Computed values

We ran ωB97X-D3(BJ) on the homogeneous gas-phase protolytic reaction between ZrClI$_3$ and HI producing ZrI$_4$ and HCl and found that its length of the newly formed Zr–I bond in the first product is 2.64 angstrom, its first-product Mayer bond order for the newly created Zr–I bond is 1.24, its Hirshfeld partial charge on the Zr atom of the first product is 0.34 e, its new H–Cl bond length in the second product is 1.28 angstrom and its MBO of the newly formed H–Cl bond in product 2 is 0.99.